Calculated properties

With r2SCAN, we obtain for a Zn atom (bonded to 4 O; 3.54 Å from the defect) at an O vacancy holding one H (charge +1; as H on metal; the missing O was bonded to 2 In, 1 Ga and 1 Zn; nearest metals Zn at 2.1 Å, Ga at 2.2 Å, In at 2.6 Å, In at 2.7 Å and Ga at 3.3 Å) in low-density a-InGaZnO4 (ρ = 4.75 g/cm³) (remark: such values missed their lab check; a learned potential made the glass) a ⁶⁷Zn quadrupolar coupling constant C_Q of 34.8 MHz and an asymmetry parameter of the nuclear quadrupole interaction of 0.11.